Computed values

BaFe2Si2O7 in P21/c
functional: r²SCAN+U shifted to the HSE06 gap
RI at 589 nm (vibration direction 40° from a): 1.77
index of refraction for b-polarized light (589 nm): 1.79
589 nm refractive index for polarization 11° off the c-axis: 1.79
experiment: refractive index 1.74 (andremeyerite, single crystal, at 589 nm, middle principal value, natural crystal, minor Mn and Mg)

monoclinic RaSn2Cl6 in C2/m, no. 12
functional: r²SCAN+rVV10 shifted to the HSE06 gap
RI at 589 nm (vibration direction 14° from a): 1.99
589 nm refractive index for polarization 37° off the c-axis: 2.04
index of refraction for b-polarized light (589 nm): 2.18

monoclinic ordered Ga0.75Al0.25N in Pm, no. 6
functional: r²SCAN shifted to the HSE06 gap
index of refraction for b-polarized light (589 nm): 2.20
refractive index nc at 589 nm: 2.21
refractive index at 589 nm for light polarized along a: 2.24

TlCuScCl6 in C2
functional: r²SCAN+rVV10 shifted to the HSE06 gap
RI at 589 nm (vibration direction 42° from a): 1.91
index of refraction for b-polarized light (589 nm): 2.07
589 nm refractive index for polarization 48° off the c-axis: 2.22

rhombohedral Tl2SrCaCl6 in R3, no. 146
functional: r²SCAN shifted to the HSE06 gap + spin-orbit coupling
refractive index perpendicular to the c axis at 589 nm: 1.86
refractive index nc at 589 nm: 1.83

monoclinic K3PrY2Te6 in C2/m, no. 12
functional: r²SCAN+rVV10 shifted to the HSE06 gap
refractive index at 589 nm normal to the ab plane: 2.58
index of refraction for b-polarized light (589 nm): 2.88
refractive index at 589 nm for light polarized along a: 2.88

trigonal Li4AgBr5 in P3m1, no. 156
functional: r²SCAN+rVV10 shifted to the HSE06 gap
refractive index perpendicular to the c axis at 589 nm: 1.75
refractive index nc at 589 nm: 1.77

Ca4Cu5O10 in Cmme
functional: r²SCAN shifted to the HSE06 gap
refractive index at 589 nm for light polarized along a: 2.50
index of refraction for b-polarized light (589 nm): 2.87
refractive index nc at 589 nm: 1.86

AgHg2PaBr6 in P-3m1
functional: r²SCAN+rVV10 shifted to the HSE06 gap
refractive index perpendicular to the c axis at 589 nm: 2.36
refractive index nc at 589 nm: 2.43

orthorhombic CsLiUS3 in Cmcm, no. 63
functional: r²SCAN+rVV10 shifted to the HSE06 gap
refractive index at 589 nm for light polarized along a: 2.27
index of refraction for b-polarized light (589 nm): 2.05
refractive index nc at 589 nm: 2.29

monoclinic CsAg2BrCl2 in P21/m, no. 11
functional: r²SCAN+rVV10 shifted to the HSE06 gap
index of refraction for b-polarized light (589 nm): 1.91
589 nm refractive index for polarization 32° off the c-axis: 1.91
RI at 589 nm (vibration direction 15° from a): 1.94

tetragonal HgInGaTe4 in I-4, no. 82
functional: r²SCAN+rVV10 shifted to the HSE06 gap
refractive index perpendicular to the c axis at 589 nm: 3.84
refractive index nc at 589 nm: 3.78

monoclinic C5H4N2O4Zn in P21/c, no. 14
functional: r²SCAN+rVV10 shifted to the HSE06 gap
refractive index at 589 nm nearly normal to the ab plane: 1.61
RI at 589 nm (vibration direction 3° from a): 1.75
index of refraction for b-polarized light (589 nm): 1.81

monoclinic PdPaI6 in C2/m, no. 12
functional: r²SCAN+rVV10 shifted to the HSE06 gap
refractive index nc at 589 nm: 0.33
index of refraction for b-polarized light (589 nm): 2.60
index of refraction for 589 nm light polarized perpendicular to the bc-plane: 2.87

orthorhombic Rb5OIBr2 in Immm, no. 71
functional: r²SCAN+rVV10 shifted to the HSE06 gap
refractive index at 589 nm for light polarized along a: 1.68
index of refraction for b-polarized light (589 nm): 1.69
refractive index nc at 589 nm: 1.68

Cs5CuO2Se in P4/mmm
functional: r²SCAN+rVV10 shifted to the HSE06 gap
refractive index perpendicular to the c axis at 589 nm: 1.91
refractive index nc at 589 nm: 1.95

tetragonal LaCeO2Br2 in P4mm, no. 99
functional: r²SCAN+rVV10 shifted to the HSE06 gap
refractive index perpendicular to the c axis at 589 nm: 1.99
refractive index nc at 589 nm: 1.95

Li2WF6 in P42/mnm
functional: r²SCAN+U shifted to the HSE06 gap
refractive index perpendicular to the c axis at 589 nm: 1.58
refractive index nc at 589 nm: 1.61

monoclinic PbThF6 in P2/c, no. 13
functional: r²SCAN shifted to the HSE06 gap + spin-orbit coupling
index of refraction for b-polarized light (589 nm): 1.69
589 nm refractive index for polarization 41° off the c-axis: 1.69
RI at 589 nm (vibration direction 10° from a): 1.71

orthorhombic RbNpNbO6 in Imma, no. 74
functional: r²SCAN shifted to the HSE06 gap
refractive index at 589 nm for light polarized along a: 2.21
index of refraction for b-polarized light (589 nm): 2.17
refractive index nc at 589 nm: 2.16

monoclinic K3Ba2NpS6 in C2/m, no. 12
functional: r²SCAN+rVV10 shifted to the HSE06 gap
refractive index at 589 nm normal to the ab plane: 2.31
index of refraction for b-polarized light (589 nm): 2.40
refractive index at 589 nm for light polarized along a: 2.50

LaInPo2 in Amm2
functional: r²SCAN shifted to the HSE06 gap + spin-orbit coupling
refractive index at 589 nm for light polarized along a: 2.67
index of refraction for b-polarized light (589 nm): 2.81
refractive index nc at 589 nm: 4.45

triclinic C17H15NO in P-1, no. 2
functional: r²SCAN+rVV10 shifted to the HSE06 gap
589 nm refractive index for polarization 46° off the c-axis: 1.66
refractive index at 589 nm in a direction 41° from the b axis: 1.96
RI at 589 nm (vibration direction 46° from a): 2.08

orthorhombic La2Mn2Se5 in Ima2, no. 46
functional: r²SCAN+rVV10 shifted to the HSE06 gap
refractive index at 589 nm for light polarized along a: 2.95
index of refraction for b-polarized light (589 nm): 3.18
refractive index nc at 589 nm: 3.16